Within r²SCAN+rVV10//rev-vdW-DF2, the reaction Mo(CH2CHCH2)Cp(CO)* → Mo(CH2CHCH2)(Cp)* + CO* on Mo(321) (remark: the same calculation in rev-vdW-DF2 missed its lab check; the barrier may be too low, as DFT didn't follow the whole path) is found to have a forward activation barrier from the adsorbed reactant of 0.86 eV.
Within RPBE//rev-vdW-DF2, CH2NH2* dissociation into CH2* and NH2* on Rh(111) is found to have a forward activation barrier from the adsorbed reactant of 1.61 eV.
BHN(C(CH3)(NCH3))(CH3)* + H* formation from BH2N(C(CH3)(NCH3))(CH3)* on a (10-15)-oriented Ru surface was studied in rev-vdW-DF2 (remark: this method missed its lab check), where its forward activation barrier from the adsorbed reactant equals 0.13 eV and its TS energy vs. gas-phase reactant equals -3.49 eV.